Calculated properties

Formula	Case	Functional	Remark	⁶⁷Zn C_Q [MHz]
a-InGaZnO$_{4}$ (cooling rate 3 K/ps)	Zn atom (bonded to 4 O; 3.72 Å from the defect) at an O vacancy holding one H (charge +1; as H on metal; the missing O was bonded to 1 Ga and 2 Zn; nearest metals Ga at 1.5 Å, Zn at 2.0 Å, Zn at 2.6 Å, Ga at 2.9 Å and Ga at 2.9 Å)	HSE06 on r2SCAN geometries	such values missed their lab check; a learned potential made the glass; includes a lasting rearrangement of the glass	26.8